Calculations on a free-standing (100) film of 4 cation layers cut from tetragonal (P42/nmc) ZrO2 (indexed on a 3.6 × 3.6 × 5.2 Å cell, bare) with r²SCAN+rVV10 (remark: not checked against measurements; the film left that phase as it relaxed, and what it became depends on the search) yield a ⟨M–O⟩ bond length of 3-coordinated surface O atoms of 2.15 Å and an average net atomic charge (Bader) of surface oxygen with 3 cation neighbors of -1.31 e. With r²SCAN+rVV10, we obtain for a freestanding (011)-oriented HfO<sub>2</sub> thin film 8 cation layers thick, cut from the ferroelectric orthorhombic Pca2_1 phase (c-axis polarization, substitution of 2 F for one O on both sides of the slab (2 per side, cell area 37 Å²)) (remark: not checked against measurements) an average bond length of 3-fold coordinated O at the positive polar surface of 2.08 Å and a mean Bader charge q<sub>B</sub> of μ_3-O at the surface on the positive side of the polarization of -1.29 e. With r²SCAN+rVV10, we obtain for a free-standing (010) film of 6 cation layers cut from monoclinic (P21/c) Hf0.5Zr0.5O2 (Hf and Zr in alternate planes, with 3 H2O taken up on each face per 27 Å² cell) (remark: not checked against measurements; some molecules are loosely bound and turn easily; sensitive to the arrangement of H) a mean cation–O bond length for 3-coordinate O on the higher-vacuum-level side of 2.10 Å, a mean Bader charge on O atoms coordinated to 3 cations on the higher-vacuum-level face of -1.31 e, a mean bond length of OH with 1 nearest-neighbour cation at the face of higher vacuum energy of 2.07 Å, a mean q<sub>Bader</sub> of OH bound to 1 cation (face with higher E<sub>vac</sub>) of -0.68 e, a ⟨d(OH–cation)⟩ for OH shared by 2 cations (higher-vacuum-level surface) of 2.14 Å and a mean Bader charge on OH coordinated to 2 cations on the higher-vacuum-level side of -0.67 e.